Calculated properties

- LaSeF (P-6m2): r2SCAN B0 86 GPa
- CsH₂PO₃S (Cm): PBEsol B0 24 GPa
- BaNi₂Si₂ (C2/m): PBEsol B0 69 GPa
- LiSrRhF6 (P312): PBEsol B0 60 GPa